DFT results

pristine TiN(100) against an amorphous SiO2 surface carrying 4.1 OH groups per nm², initial uptake of MoCl5 after the inhibitor butanethiol (100 Pa; a layer with a one-molecule gap in each cell wherever it stays), precursor pressure of 10 Pa by transition-state theory on optB88-vdW//r2SCAN+rVV10 (no better than guessing on published processes) (remark: r2SCAN+rVV10 missed its lab check on sticking probabilities; first steps on ideal surfaces, not a film's selectivity; one patch of a glass that a learned potential made; the limits are for a further step that takes 1 s or no time; the slab has a lower form; this approach missed its lab check on selectivity; uptake on SiO2 may be too low; uptake on TiN(100) is rough) → log₁₀ of uptake rate on TiN(100) over SiO2 (lower limit, 250 °C) -8.4, log₁₀ of uptake rate on TiN(100) over SiO2 (lower limit, 400 °C) -7.2, log₁₀ of uptake rate on TiN(100) over SiO2 (lower limit, 550 °C) -6.1, upper limit of lg(R_TiN(100)/R_SiO2) at T = 250 °C -2.8, upper limit of lg(R_TiN(100)/R_SiO2) at T = 400 °C -2.9, upper limit of lg(R_TiN(100)/R_SiO2) at T = 550 °C -2.5